Simulation summary

formula, system, theory, Wiberg bond index (WBI) for Ge–O(carboxyl), smallest WBI between Ge and coordinated OH⁻, maximum germanium–hydroxide bond order (Wiberg)
[Ge(C3H3O4)(OH)3] species in an aqueous medium, "tetrahedral, singlet, ligand bound by 1 carboxyl O, protonated at carboxyl O; ligand, in any protonation state: malonate", ωB97M-V/SMD//B3LYP-D4 with no outer waters, 0.60, 0.80, 0.82